DFT results

A neutral S-on-Nb antisite defect in a sheet of NbS2 (supercell of 36 atoms) was studied in DFT (PBE), where its thickness between the outermost atoms equals 3.390 Å, its average outward breathing displacement of the defect's nearest neighbours equals 0.125 Å and its largest displacement of a host atom equals 0.299 Å.

A (111) film of TiH2 (about 8 Å thick, with F for the outermost H) was studied in DFT (PBE), where its thickness between the outermost atoms equals 7.649 Å and its nearest-neighbour distance from a substitution site to the rest of the slab equals 2.163 Å.

Within DFT (PBE), a neutral Te-on-Se antisite in a sheet of Zr2S2SeTe (36-atom cell) is found to have a thickness between the outermost atoms of 3.307 Å, an average outward breathing displacement of the defect's nearest neighbours of 0.025 Å and a largest displacement of a host atom of 0.039 Å.

Within DFT (PBEsol), a neutral Te vacancy (next to 4 Hf) in a sheet of HfTe3 (supercell of 32 atoms) is found to have a thickness between the outermost atoms of 6.803 Å, an average outward breathing displacement of the defect's nearest neighbours of 0.169 Å and a largest displacement of a host atom of 0.211 Å.